formula & space group & functional & θ$_{D}$^el [K] \\
\hline
diaspore (HAlO$_{2}$) & Pnma & DFT (PBE) & 967.8 \\